At the r2SCAN level, S at the Σ5 (210)[001] symmetric tilt grain boundary in bcc W (one solute atom per 0.90 nm²) (remark: not checked against measurements) shows a FS segregation energy with the solute in its most stable site on either fracture surface, substitutional site in bulk W as zero (negative = bound) of -6.27 eV.